formula, system, method, remark, favored charge state with the Fermi energy at the 4H-SiC VBM [e], equilibrium defect charge with EF aligned to the bottom of the conduction band of 4H-SiC [e]
H atom in an interstitial position near the boundary between nitrided SiO₂ and 4H-SiC polar faces, "1.2 Å into the amorphous SiO2 from interface 2, the C face, (000-1), of 4H-SiC against nitrided SiO2, bonded to 1 N at charge +1, bonded to 1 C at charge -1", r2SCAN, one site in one model; shallow levels aren't counted; probably a metastable form, 1, -1